Q: What does a learned potential, which relaxed it where DFT didn't give for Ba2Mg3Bi4 (space group P4mm)?
A: The MLFF-relaxed volume is 32.22 Å3/atom, the MLIP formation energy of the MLIP-relaxed structure is -0.679 eV/atom and the distance to the convex hull for the structure optimised solely with a machine-learnt potential is 101 meV atom⁻¹.

Q: What does a learned potential, which relaxed it where DFT didn't give for La2YPd2 (space group P4/mbm)?
A: The MLFF-relaxed volume is 25.94 Å3/atom, the MLIP formation energy of the MLIP-relaxed structure is -0.674 eV/atom and the distance to the convex hull for the structure optimised solely with a machine-learnt potential is 41 meV atom⁻¹.

Task: estimate the a learned potential, which relaxed it where DFT didn't result for Mg2Zr6Co (space group P-62m).
Answer: MLFF-relaxed volume 20.92 Å3/atom, MLIP formation energy of the MLIP-relaxed structure -0.020 eV/atom and distance to the convex hull for the structure optimised solely with a machine-learnt potential 59 meV atom⁻¹

Task: estimate the a learned potential, which relaxed it where DFT didn't result for NaLu2H6 (space group P-62m).
Answer: MLFF-relaxed volume 10.21 Å3/atom, MLIP formation energy of the MLIP-relaxed structure -0.396 eV/atom and distance to the convex hull for the structure optimised solely with a machine-learnt potential 211 meV atom⁻¹

Task: estimate the the learned potential PET-MAD, at its own relaxed structure and not DFT's result for AuSnSe (space group P213).
Answer: MLFF-relaxed volume 23.68 Å3/atom, MLIP formation energy of the MLIP-relaxed structure -0.284 eV/atom and distance to the convex hull for the structure optimised solely with a machine-learnt potential 19 meV atom⁻¹

Task: estimate the a learned potential, which relaxed it where DFT didn't result for Ca2Ti2CP2 (space group I4/mmm).
Answer: MLFF-relaxed volume 17.79 Å3/atom, MLIP formation energy of the MLIP-relaxed structure -0.976 eV/atom and distance to the convex hull for the structure optimised solely with a machine-learnt potential 175 meV atom⁻¹

Task: estimate the the learned potential PET-MAD, at its own relaxed structure and not DFT's result for NbMo2C (space group I4/mmm).
Answer: MLFF-relaxed volume 13.97 Å3/atom, MLIP formation energy of the MLIP-relaxed structure -0.259 eV/atom and distance to the convex hull for the structure optimised solely with a machine-learnt potential 76 meV atom⁻¹

Task: estimate the a learned potential, which relaxed it where DFT didn't result for Na3Ba3O4 (space group P-3m1).
Answer: MLFF-relaxed volume 21.79 Å3/atom, MLIP formation energy of the MLIP-relaxed structure -2.067 eV/atom and distance to the convex hull for the structure optimised solely with a machine-learnt potential 83 meV atom⁻¹

Q: What does a learned potential, which relaxed it where DFT didn't give for HfTaAg6 (space group P4/nmm)?
A: The MLFF-relaxed volume is 17.57 Å3/atom, the MLIP formation energy of the MLIP-relaxed structure is 0.014 eV/atom and the distance to the convex hull for the structure optimised solely with a machine-learnt potential is 42 meV atom⁻¹.

Task: estimate the a learned potential, which relaxed it where DFT didn't result for Tl2Te3 (space group C2/m).
Answer: MLFF-relaxed volume 33.40 Å3/atom, MLIP formation energy of the MLIP-relaxed structure -0.110 eV/atom and distance to the convex hull for the structure optimised solely with a machine-learnt potential 71 meV atom⁻¹

Task: estimate the a learned potential, which relaxed it where DFT didn't result for HgPtO3 (space group Cmcm).
Answer: MLFF-relaxed volume 11.56 Å3/atom, MLIP formation energy of the MLIP-relaxed structure -0.495 eV/atom and distance to the convex hull for the structure optimised solely with a machine-learnt potential 60 meV atom⁻¹

Q: What does a learned potential, which relaxed it where DFT didn't give for TaMo2B2 (space group P4/mbm)?
A: The MLFF-relaxed volume is 11.70 Å3/atom, the MLIP formation energy of the MLIP-relaxed structure is -0.473 eV/atom and the distance to the convex hull for the structure optimised solely with a machine-learnt potential is 96 meV atom⁻¹.

Task: estimate the the learned potential PET-MAD, at its own relaxed structure and not DFT's result for Li2LaAlO4 (space group I-42m).
Answer: MLFF-relaxed volume 11.15 Å3/atom, MLIP formation energy of the MLIP-relaxed structure -2.988 eV/atom and distance to the convex hull for the structure optimised solely with a machine-learnt potential 36 meV atom⁻¹

Task: estimate the a learned potential, which relaxed it where DFT didn't result for La2In2Te (space group P63/mmc).
Answer: MLFF-relaxed volume 31.26 Å3/atom, MLIP formation energy of the MLIP-relaxed structure -1.084 eV/atom and distance to the convex hull for the structure optimised solely with a machine-learnt potential 7 meV atom⁻¹

Task: estimate the the learned potential PET-MAD, at its own relaxed structure and not DFT's result for CsPdBi (space group P213).
Answer: MLFF-relaxed volume 35.79 Å3/atom, MLIP formation energy of the MLIP-relaxed structure -0.330 eV/atom and distance to the convex hull for the structure optimised solely with a machine-learnt potential 114 meV atom⁻¹

Task: estimate the a learned potential, which relaxed it where DFT didn't result for Sc2OTe2 (space group I4/mmm).
Answer: MLFF-relaxed volume 24.73 Å3/atom, MLIP formation energy of the MLIP-relaxed structure -2.058 eV/atom and distance to the convex hull for the structure optimised solely with a machine-learnt potential 208 meV atom⁻¹